Calculated properties

We ran derived from a search for surface states (r²SCAN) on AgGaTeSe in I212121 (remark: may differ on a face or cut of like energy) and found that its fraction of the bulk semilocal band gap retained at the surface is 100 %. When Cu2Ge3O8 in C2/m is calculated with r²SCAN+rVV10, the E_f is -1.48 eV atom⁻¹. We ran r²SCAN+U on Li12Fe3Sn(HPO4)4(PO4)4 in P-1 and found that its E_f is -2.30 eV atom⁻¹. When carlinite (thallium(I) sulfide) is calculated with a fit to the RPA's screening (on r²SCAN's bands), the range-separation parameter μ is 1.16 Å⁻¹. We ran r2SCAN on an AuBiAs(100) slab in P213 and found that its adsorption energy E_ads of O at the r2SCAN level is 1.082 eV, its adsorption energy of OOH calculated with the r²SCAN functional is 3.80 eV and its r2SCAN adsorption energy of O relative to that of OOH is -2.72 eV. When ThMoC2 in Pnma (NSP calculation) is calculated with r2SCAN, the E_f is -0.34 eV atom⁻¹. When Ba2CaP2 in P21/c is calculated with r²SCAN+rVV10, the volume per atom is 33.1 Å³/atom. When Ca2Zn6Ge3 in P-62m is calculated with r2SCAN, the volume per atom is 18.6 Å³/atom. We ran r²SCAN with independent particles and G0W0's gap, at 589 nm on Zn4Se3S in P-43m (gap: G0W0, wavelength: 589, thickness: 500) and found that its refractive index n at 589 nm (below the direct band gap) is 2.49 and its double refraction at 589 nm (if that is longer than the direct-gap wavelength) is 0.000. When Pt2CuIn in P4/mmm is calculated with r2SCAN, the bulk modulus B_0 is 190 GPa. When a LaCoAl4(001) slab in Pmma (NSP calculation) is calculated with r2SCAN, the surface energy γ is 1.18 J/m^2. We ran r²SCAN+rVV10 on La3HgBr3 in Pm-3m and found that its E_f is -1.53 eV atom⁻¹.